Computed values

Compound, Symmetry, Functional, Remark, Largest spin moment on one atom [μB]
ZnCdCuO3, P4mm, HSE03, "doubtful: a missing or small moment may come from starting with too little spin, or none", 0.003